Calculated properties

m-ZrO2, nitrogen-niobium pair (N(O)–Nb(Zr)), charge -1, spin 1/2, on the O site with 4 Zr at a mean 2.21 Å, about C1 symmetry, nucleus: Zr with 7 O at 2.05 to 2.28 Å, 3.43 Å from the atom with the most spin; DFT-HSE06 (remark: not checked against measurements); quadrupolar coupling constant of ⁹¹Zr -21.3 MHz; η 0.14
CoSi2(111) with an Si-Co-Si surface trilayer, originally bare, with an adsorbed Br density of 8.2 atoms nm⁻², cell area 1.10 nm²; r²SCAN+rVV10; ⟨q_Bader⟩ before modification, surface Si sites taking up 1 added Br 0.41 e; mean QTAIM (Bader) atomic charge of surface Si in the modified surface, 1 added Br attached 0.91 e; starting mean length of the surviving Si–Co back bonds at surface Si to which 1 added Br will be bonded 2.264 Å; mean Si–Co back-bond length after modification, intact back bonds of surface Si bonded to 1 added Br 2.388 Å
zincblende GaAs in F-43m, boron-vacancy pair (B(Ga)–V(Ga)), defect charge -1, Cs point symmetry; DFT-r2SCAN; B–As separation averaged over 4 neighbours of the defect's boron atom (64-site supercell, single-k-point sampling) 2.169 Å; net spin magnetic moment 2 μB
4H-SiC, beryllium-fluorine pair (Be(Si)–F(C)), lowest-energy structure taken separately for each charge; DFT-HSE06 (remark: not checked against measurements); (+1/-1) charge transition level above the VBM at -1.5% hydrostatic volume change 1.988 eV; (+1/-1) charge transition level above the VBM at +1.5% hydrostatic volume change 1.977 eV; CTL (+1/-1) referenced to the valence band edge, -2% in-plane biaxial strain on (001) 1.821 eV; CTL (+1/-1) referenced to the valence band edge, +2% in-plane biaxial strain on (001) 1.935 eV; Fermi level above E_V at which the stable charge state changes between +1 and -1, for the lowest-energy defect orientation at -1% strain under uniaxial stress along [100] 1.852 eV; Fermi level above E_V at which the stable charge state changes between +1 and -1, for the lowest-energy defect orientation at +1% strain under uniaxial stress along [100] 1.934 eV
Si on Hf's site near the interface of monoclinic HfO2(001) on amorphous SiO2, 0.4 Å into the monoclinic HfO2 layer from interface 2, 7-fold coordinated by O; DFT-HSE06 (remark: one site in one model); M_tot (spin) for charge state -2 0.00 μB; Si–O bond length, the shortest bond of the Si atom, in charge state -2 1.662 Å; atomic charge of Si in the intrinsic atomic orbital basis, charge state -2 1.01 e
monoclinic HfO2 in P21/c, N on O's site next to Ti on Hf's site, charge 0, spin 1/2, on the O site with 3 Hf at a mean 2.08 Å, about C1 symmetry, nucleus: O with 3 Hf at 2.13 to 2.22 Å and 1 Ti at 2.29 Å, 2.89 Å from the atom with the most spin; r²SCAN on HSE06 geometries (remark: this charge is never the stable one); e²qQ/h for ¹⁷O -1.32 MHz; site spin magnetisation (Voronoi-cell integration) 0.020 electrons
hydroxylated α-Al2O3(1-102), with 4.1 terminal OH and 4.1 bridging OH per nm², after adsorbing 1.6 HCl per nm², cell area 1.22 nm²; r²SCAN+rVV10 (remark: from a provisional projection; the starting surface has a lower form); average ICOHP of the Cl-Al bonds for added Cl coordinated to 1 Al -5.45 eV; mean BO(Cl–Al) by ICOBI, added Cl bonded to 1 Al 0.58
GaSe-type Ga2SSe bilayer (upper layer Se-Ga-Ga-S, lower layer S-Ga-Ga-Se, from the bottom) sliding from AbbA BccB to AbbA CaaC stacking, registry given bottom first, anions in caps; r²SCAN+rVV10 (remark: this method missed its lab check); width of a shear domain wall in the Frenkel–Kontorova model 4.72 nm